Simulation summary

Compound & Symmetry & Functional & Result \\
\hline
Lu(OH)2Br & P21/m & r2SCAN+rVV10 & calculated Eg (1L) 3.92 eV \\
C30H34Co2N4O8 & P-1 & HSE06 & calculated Eg (1L) 3.94 eV \\
Cu3Se2O6Cl2 & C2/m & r2SCAN+rVV10 & calculated Eg (1L) 1.08 eV; calculated minimum direct band gap of the monolayer 1.26 eV \\
Y2Te5 & Cmcm & r2SCAN+rVV10 & calculated Eg (1L) 0.00 eV \\
LaH2I & R-3m & HSE06 & calculated Eg (1L) 3.04 eV \\
InPdSr2 & R3m & r2SCAN+rVV10 & calculated Eg (1L) 0.00 eV \\
CoSBr & Pmmn & HSE06 & calculated Eg (1L) 1.28 eV \\
TlPuBr4 & C2/m & r2SCAN+rVV10 & calculated Eg (1L) 0.88 eV; calculated monolayer bandgap with SOC 0.71 eV \\
SnPtSe4 & C2/m & HSE06 & calculated Eg (1L) 1.55 eV \\
YGdCBr2 & P3m1 & HSE06 & calculated Eg (1L) 1.32 eV \\
SnAs2Se4 & R-3m & HSE06 & calculated Eg (1L) 0.68 eV \\
PaHSe2 & R3m & HSE06 & calculated Eg (1L) 2.29 eV \\